DFT results

With r²SCAN, harmonic, we obtain for Cu2CdGeTeSe3 (Cm) a r2SCAN rms vibrational amplitude of Cu per Cartesian direction at 298 K of 0.1389 angstrom.